First-principles data

RPBE//r2SCAN+rVV10 gives the etch step H2O2(g) → H2O (near the surface, with no covalent bond to it) + O (on its neighbour Si and the site's own Si), with the surface's Si-Si (the named bond) parted (the first reaction of H2O2 near the Si-Si back bond of (*Si)2Si(OH)2; once the site has reacted with 1 H2O) on Si(100)-(2×1), with one H on each dimer atom (1.18 nm² cell) (remark: not checked against measurements) an adsorption energy before reaction (negative if bound) of -0.17 eV and a ΔE from the separated reactants to the product of -4.73 eV.
r2SCAN+rVV10 gives the reaction O-H* + P(NMe2)3 → O-P(NMe2)2* + HNMe2 (first ligand exchange) on SiO2(101) surface (α-cristobalite) bearing 4.9 OH/nm² as single silanols (1.63 nm² cell) (remark: not checked against measurements) an adsorption energy before reaction (negative if bound) of -0.99 eV, a reaction energy from separated reactants to separated products of -0.92 eV, an overall reaction energy at the best site found, separated reactants to separated products of -1.02 eV, a reaction energy ΔE, separated reactants → adsorbed products (before desorption) of -1.10 eV and an E_des (product) of 0.17 eV.